Simulation summary

the reaction SiCl2I2* → SiClI2* + Cl* on Si-terminated IrSi(011) (axes b < a < c) by r2SCAN+rVV10//rev-vdW-DF2 (remark: not checked against measurements) -> ΔE_r (each adsorbed species calculated separately) -2.05 eV
Si(110), with one H on each top Si atom, etch step (*Si)(*SiH)SiF2 + F(g) → (*SiH)SiF3 + *Si• (F• breaking the Si-Si back bond; once the site has reacted with 1 HF), 1.25 nm² cell by RPBE//r2SCAN+rVV10 (remark: not checked against measurements) -> reaction energy with the separated reactants as the zero of energy -4.56 eV
dissociation of adsorbed CHCHC into adsorbed CHC and CH on the Si-terminated Mo3Si(110) surface by rev-vdW-DF2 (remark: not checked against measurements) -> ΔE_r (each adsorbed species calculated separately) 0.94 eV
the reaction SiClCH3* → SiCH3* + Cl* on Si-terminated TaSi2(10-12) by r2SCAN+rVV10//rev-vdW-DF2 (remark: not checked against measurements) -> ΔE_r (each adsorbed species calculated separately) -0.76 eV
the reaction CH3C(O)CC(CH3)O* → CH3CCC(CH3)O* + O* on Al/Ni-terminated NiAl(110) by rev-vdW-DF2 (remark: not checked against measurements) -> ΔE_r (each adsorbed species calculated separately) -0.26 eV
MoF4* dissociation to MoF3* + F* over the hexagonal MoSi2(10-11) surface with Si termination by optB88-vdW//rev-vdW-DF2 (remark: this method puts whole depositions too far uphill; the surface itself rearranges; a bond is so stretched that an adsorbate may be little more than its pieces) -> ΔE_r (each adsorbed species calculated separately) -1.29 eV
non-crystalline Al2O3 with 7.2 surface OH groups per square nanometer, reaction O-[C6H15Si]* + MoO2Cl2 → O-MoOCl2(O[C6H15Si])* at a full inhibitor layer of butyl(dimethylamino)dimethylsilane (bound by SiMe2(nBu)(NMe2) + H* → SiC6H15* + C2H7N; 2.7 per nm²), less one molecule per cell,, 1.11 nm² cell by ωB97M-V//r2SCAN+rVV10 (remark: not checked against measurements; one patch of a glass that a learned potential made; the reference layer relaxed to a lower form; the slab has a lower form) -> E(adsorbed products) − E(separated reactants) -1.31 eV
BHF2* → BF2* + H* on Mo(321) by rev-vdW-DF2 (remark: not checked against measurements) -> ΔE_r (each adsorbed species calculated separately) -0.17 eV
amorphous Si3N4 surface with 4.3 NH2 nm⁻² and 4.3 NH nm⁻², reaction N-H* + MoCl5 → N-MoCl4* + HCl at a full inhibitor layer of trichloro(propyl)silane (bound by Si(nPr)Cl3 + H* → SiC3H7Cl2* + HCl; 2.6 per nm²), less one molecule per cell,, 1.16 nm² cell by HSE06-D3(BJ)//r2SCAN+rVV10 (remark: not checked against measurements; its edge-sharing tetrahedra may be unusually reactive; one patch of a glass that a learned potential made; the separated products may be too high; the slab has a lower form) -> reaction energy from the separated reactants to the separated products -0.23 eV
CH3C(CH3)N* → CH3C(CH2)N* + H* on Ni/Si-terminated NiSi(111) by optB88-vdW//rev-vdW-DF2 (remark: not checked against measurements) -> ΔE_r (each adsorbed species calculated separately) -0.46 eV
reaction Ti(N(CH3)2)3(NH2)(Cp)* → Ti(HN(CH3)2)(N(CH3)2)2Cp(NH)* on N/Ti-terminated TiN(100) by RPBE//rev-vdW-DF2 (remark: this method puts whole depositions too far uphill) -> ΔE_r (each adsorbed species calculated separately) -0.81 eV
Ru(CH2CHCHCH2)* + O* → Ru(CH2CHCHCH)* + OH* step on the (0001) surface of Ru by RPBE//rev-vdW-DF2 (remark: this method puts whole depositions too far uphill) -> ΔE_r (each adsorbed species calculated separately) 0.55 eV
the reaction Mo((CH3)3CN)(NH3)* → Mo(NH3)* + (CH3)3CN* on Mo/N-terminated β-Mo2N(001) by r2SCAN+rVV10//rev-vdW-DF2 (remark: this method puts whole depositions too far uphill) -> ΔE_r (each adsorbed species calculated separately) 0.33 eV
the reaction RhCl(CO)* → RhCl* + CO* on Rh(111) by RPBE//rev-vdW-DF2 (remark: this method puts whole depositions too far uphill) -> ΔE_r (each adsorbed species calculated separately) 0.54 eV
α-cristobalite SiO2(101) with 4.9 single silanols per nm², reaction O-InMe2* + O3 → O-InMe(OOOMe)* (oxidant's insertion; following O-H* + InMe3 → O-InMe2* + CH4; the grafted In is bonded to one O and one OH of the surface), 1.63 nm² cell by RPBE//r2SCAN+rVV10 (remark: not checked against measurements) -> reaction energy with the separated reactants as the zero of energy, to the product -1.86 eV, product energy referenced to the separated reactants, at the energetically preferred site found -2.14 eV
otherwise clean Si0.5Ge0.5(001)-2×1, strained to the lattice of Si (−2.0%), reaction Cl* + H* → HCl(g) (recombinative desorption) at the two atoms of one dimer (Si-Cl and Ge-H), 2.36 nm² cell by rev-vdW-DF2//r2SCAN+rVV10 (remark: not checked against measurements; one random arrangement of the alloy) -> energy of reaction to the separated products 2.15 eV, ΔE_rxn (adsorbed products, before desorption) 2.01 eV, E_des of the gaseous product 0.14 eV
CN(ads) → C(ads) + N(ads) on Ir(211) by RPBE//rev-vdW-DF2 (remark: not checked against measurements) -> ΔE_r (each adsorbed species calculated separately) -0.27 eV
amorphous SiBCN with 8% H (modelled as Si28B24N54C8H10), reaction Si-C + NH3 → Si-NH2 + H-C of one molecule with one Si-C bond, lowest found in a search over such bonds by rev-vdW-DF2 on r2SCAN+rVV10 geometries (remark: the same calculation in r2SCAN+rVV10 missed its lab check on reaction energies; the glass is a bond-switching model; this glass's gap and easiest reactions may be those of defects; the attacked bond doesn't fully break) -> product-state energy with the free molecule plus empty glass as the zero of energy (negative = more stable) -2.43 eV
amorphous Ta2O5 at 4.7 OH per nm² with surface O-MoF5* formed via O-H* + MoF6 → O-MoF5* + HF, reaction MoF5* + H2 → MoHF4* + HF, 1.27 nm² cell by rev-vdW-DF2//r2SCAN+rVV10 (remark: not checked against measurements; one patch of a glass that a learned potential made; the precursor's own reaction is doubtful; the slab has a lower form) -> reaction energy from the separated reactants to the separated products 1.18 eV
SiHI2* dissociation to SiI2* + H* over Si-terminated TiSi(210) (lattice constants b < c < a) by r2SCAN+rVV10//rev-vdW-DF2 (remark: not checked against measurements; a bond is so stretched that an adsorbate may be little more than its pieces) -> ΔE_r (each adsorbed species calculated separately) 0.05 eV
HI* → H* + I* on Al/Ir-terminated IrAl(110) by RPBE//rev-vdW-DF2 (remark: not checked against measurements) -> ΔE_r (each adsorbed species calculated separately) -1.71 eV
dissociation of adsorbed CH3C into adsorbed CH2C and an adsorbed H atom on Ni-terminated δ-Ni2Si(100) (axes b < a < c) by rev-vdW-DF2 (remark: not checked against measurements) -> ΔE_r (each adsorbed species calculated separately) 0.06 eV
reaction W((CH3)3CN)2(N(CH3)2)2* → W((CH3)3CN)2(CH3NCH2)(N(CH3)2)* + H* on Si-terminated tetragonal WSi2(112) by RPBE//rev-vdW-DF2 (remark: this method puts whole depositions too far uphill) -> ΔE_r (each adsorbed species calculated separately) 0.07 eV
vitreous AlN, reaction Al-N + HCl → Al-Cl + H-N of one molecule with one Al-N bond, at one 1.9 Å bond picked as typical, with the attacked Al bonded to 4 N, and the leaving N to 4 Al at angles of 112°, 116° and 121° to the bond by r2SCAN on r2SCAN+rVV10 geometries (remark: the same calculation in r2SCAN+rVV10 missed its lab check on reaction energies; a learned potential made the glass; other bonds change too; the search is unsure in glasses with a metal; the molecule falls apart with no barrier; the attacked bond doesn't fully break) -> product-state energy with the free molecule plus empty glass as the zero of energy (negative = more stable) 2.87 eV
clean MgO(100), etch step F2(g) → F (on 1 Mg and 1 O) + F (on 1 Mg) (F2 breaking its F-F bond), 1.41 nm² cell by rev-vdW-DF2//r2SCAN+rVV10 (remark: not checked against measurements) -> product energy minus the sum of the isolated reactant energies -1.48 eV
H:Ge(001)-2×1 with one Ga atom paired with the first atom in its dimer, reaction H* + H* → H2(g) (recombinative desorption) at neighbouring atoms of two dimers in one row (Ge-H and Ge-H), no H on Ga, 2.56 nm² cell by r2SCAN+rVV10 (remark: not checked against measurements) -> energy of reaction to the separated products 1.52 eV, ΔE_rxn (adsorbed products, before desorption) 1.45 eV, E_des of the gaseous product 0.07 eV
non-crystalline HfO2 with 6.7 surface OH groups per square nanometer, reaction [C4H9S]* + HfCp2Me2 → Me* + [C4H9S]Hf(C5H5)2Me (HfCp2Me2 = bis(cyclopentadienyl)dimethylhafnium) at a full inhibitor layer of butanethiol (bound by BuSH + OH* → C4H9S* + H2O; 3.3 per nm²), less one molecule per cell,, 1.19 nm² cell by ωB97M-V//r2SCAN+rVV10 (remark: not checked against measurements; one patch of a glass that a learned potential made) -> E(adsorbed products) − E(separated reactants) 0.07 eV, reaction energy from the separated reactants to the separated products 1.58 eV
amorphous silicon nitride with 20 at.% incorporated H (SiN:H, simulated as Si44N62H26), reaction Si-H + H2S → Si-SH + H2 of one molecule with one Si-H bond, at one 1.47 Å bond picked as typical, with the attacked Si bonded to 1 H and 3 N, and the leaving H to 1 Si by PBE0-D3(BJ) on r2SCAN+rVV10 geometries (remark: the same calculation in r2SCAN+rVV10 missed its lab check on reaction energies; the glass is a bond-switching model) -> energy of reaction (referenced to the free gas and pristine glass, with the byproduct desorbed to the gas phase, negative when favorable) -0.28 eV
splitting of the PtCl adsorbate into platinum and chlorine adatoms on the silicon-terminated (011) face of PtSi (unit-cell edges b < a < c) by r2SCAN+rVV10//rev-vdW-DF2 (remark: this method puts whole depositions too far uphill) -> ΔE_r (each adsorbed species calculated separately) -0.41 eV
bare W(110), reaction MoCl5 → MoCl4* + Cl* at a full inhibitor layer of pyridine (bound by pyridine → C5H4N* + ½ H2; 4.7 per nm²), 1.48 nm² cell by optB88-vdW//r2SCAN+rVV10 (remark: not checked against measurements; the inhibitors move aside, over an unknown barrier) -> E(adsorbed products) − E(separated reactants) -1.33 eV
reaction Al(N(CH3)2)2(iPr-amd)* → Al(N(CH3)2)(iPr-amd)* + N(CH3)2* on Al/Co-terminated CoAl(110), iPr-amd: N,N'-diisopropylacetamidinate by optB88-vdW//rev-vdW-DF2 (remark: this method puts whole depositions too far uphill) -> ΔE_r (each adsorbed species calculated separately) -0.73 eV
OCHNCHC(O)O* → OCHNCHCO* + O* on Cu(111) by r2SCAN+rVV10//rev-vdW-DF2 (remark: not checked against measurements) -> ΔE_r (each adsorbed species calculated separately) 0.71 eV